First-principles data

Crystal & System & Method & Remark & Shortest Hf-O bond distance [Å] & Maximum bond distance r_max(Hf–O) [Å] & Hf–Cl bond length to the adsorbate [Å] \\
\hline
bare monoclinic HfO2(-111) & surface Hf atom (bonded to 6 O, and to Cl of the adsorbate; 1.2 Å below the adsorbate-free surface's top heavy atom; one of 2 alike) beside the adsorbed product of the step HfCl3* → HfCl2* + Cl* (earlier: HfCl4 dissociates at its bond to Cl), coverage 0.76 per nm² & r2SCAN+rVV10 & the product may have lower forms & 2.02 & 2.32 & 2.70 \\